DFT results

With DFT-r2SCAN, we obtain for Zr3B4S (P-6m2) a phonon-limited resistivity at 300 K along the best direction in r2SCAN of 10.81 μΩ cm, a ratio of the highest to the lowest resistivity by direction in r2SCAN of 1.44, a phonon-limited resistivity at 77 K by Ziman's formula in r2SCAN of 0.76 μΩ cm, a rise of the phonon-limited resistivity with temperature at 300 K in r2SCAN of 0.464 % per K, a Drude lifetime of the electrons at 300 K in r2SCAN of 40.1 fs and a plasma energy in r2SCAN of 3.18 eV.
Calculations on ScTi6B4N5 (R3m) with r²SCAN with the coupling to phonons yield a Sommerfeld coefficient γ in r2SCAN of 16.54 mJ/(mol K²).
With optB86b-vdW, we obtain for laitakarite (Bi4Se2S) a density of 8.19 g/cm³, an energy above competing phases of 9 meV/atom and a states at Fermi level of 0.10 per eV per atom. In the lab, Bi4Se2S (R-3m) shows a density of 8.28 g/cm³ (laitakarite).
Calculations on ScZrC2 (R-3m) with DFT-r2SCAN yield a bulk modulus of 190 GPa.
With r²SCAN+U, we obtain for Ba4Ni3O9 (P321) (remark: the magnetic order is undecided) a largest atomic moment of 1.70 μB, a magnetisation of 0.10 T and a lead of parallel spins over the best other order of 0.0 meV per magnetic atom.
Calculations on TlCaF3 (R3c) with HSEsol yield an energy of formation of -3.12 eV/atom.
Calculations on MgMoSeO6 (P2_12_12) with r²SCAN+rVV10 yield an energy of formation of -1.91 eV/atom.
Calculations on a (21-30) slab of wurtzite BeSe (P6_3mc) with r²SCAN+rVV10 yield a surface energy of 0.67 J/m2.
Calculations on MnAlGe (Imm2) with DFT-r2SCAN yield a largest atomic moment of 2.90 μB, a magnetisation of 0.00 T, a size of the spin polarisation at Fermi level of 0.00 % and a lead of parallel spins over the best other order of -184 meV per magnetic atom. As measured, MnAlGe (Cu2Sb type, P4/nmm) has an ordered moment of 1.7 μB (for Mn, M(I) site). As measured, MnAlGe (P4/nmm) has a saturation magnetisation of 0.36 T.
With DFT-HSE06, we obtain for Sc4Zr3O12 (P-1) a computed band gap of 5.82 eV.
Calculations on TaNbO5 (P-1) with DD-r²SCANH with spin-orbit coupling yield a computed band gap of 4.85 eV.
With DFT-r2SCAN, we obtain for CsAuP (C2/m) a bulk modulus of 24 GPa.